Calculated properties

Nb2SiO7 (Cmcm), spin-restricted / r2SCAN+rVV10 / ρ: 4.28 g/cm³ / cohesive energy (E_coh): 6.71 eV atom⁻¹
Si2O3S (Cmcm) / r2SCAN+rVV10 / cell volume per atom: 16.5 Å^3/atom
vanadium oxyphosphate (P2_1/m), spin-restricted / r²SCAN / theoretical bandgap: 1.52 eV
YCo(BO3)2 (P2/c) / r2SCAN+U / ρ: 4.24 g/cm³
MgHfAl (Imma) / r²SCAN / ρ: 6.70 g/cm³ / formation energy ΔE_cp relative to the most competing phases: 174 meV/atom / cohesive energy (E_coh): 4.03 eV atom⁻¹ / density of states at the Fermi energy: 0.43 per eV per atom
bismuth oxide fluoride (I4_1md) / r²SCAN / ρ: 6.67 g/cm³ / cohesive energy (E_coh): 3.72 eV atom⁻¹ [measured: BiOF (zavaritskite, P4/nmm): density 9.21 g/cm³ (calculated from X-ray cell)]
In2Zr3TiS8 (R-3m) / r²SCAN / magnetic moment per atom: 0.00 μB per atom
BaMnRuH6 (P63mc) / HSE06 / theoretical bandgap: 3.38 eV